DFT results

r²SCAN gives the Ga_Al-O_N associate in w-aluminum nitride (q = -1) (remark: such values missed their lab check, which had only other elements) an initial-state shift in Al 2p core-electron binding energy (ΔCEBE) from its perfect-crystal value, for a single atom 2.0 Å from the defect center of -0.15 eV, an initial-state shift in Al 2p core-electron binding energy (ΔCEBE) from its perfect-crystal value, for a single atom 2.1 Å from the defect center of -0.14 eV, an initial-state shift in Al 2p core-electron binding energy (ΔCEBE) from its perfect-crystal value, for a single atom 2.3 Å from the defect center of -0.33 eV, an initial-state shift in Al 2p core-electron binding energy (ΔCEBE) from its perfect-crystal value, for a single atom 2.9 Å from the defect center of -0.46 eV, an initial-state chemical shift of the Al 2p binding energy with respect to the defect-free host, averaged over 3 atoms located 4.0 Å from the center of the defect of -0.35 eV and an initial-state chemical shift of the Al 2p binding energy with respect to the defect-free host, averaged over 2 atoms located 4.1 Å from the center of the defect of -0.64 eV. r²SCAN gives the N_O-N_O associate in sapphire (alumina) (q = 0) (remark: such values missed their lab check, which had only other elements) an initial-state shift in Al 2p core-electron binding energy (ΔCEBE) from its perfect-crystal value, for a single atom 1.7 Å from the defect center of -0.75 eV, an initial-state chemical shift of the Al 2p binding energy with respect to the defect-free host, averaged over 2 atoms located 2.3 Å from the center of the defect of -0.37 eV, an initial-state Al 2p BE shift vs. pristine bulk (one atom at 2.4 Å from the defect center, lower-valued of 2 distinct environments there) of -0.29 eV, an initial-state Al 2p core-level binding energy shift relative to the pristine crystal for an atom 2.4 Å from the defect center (higher value of 2 inequivalent site types at that distance) of -0.21 eV, an initial-state shift in Al 2p core-electron binding energy (ΔCEBE) from its perfect-crystal value, for a single atom 2.7 Å from the defect center of -0.08 eV and an initial-state shift in Al 2p core-electron binding energy (ΔCEBE) from its perfect-crystal value, for a single atom 3.6 Å from the defect center of 0.26 eV.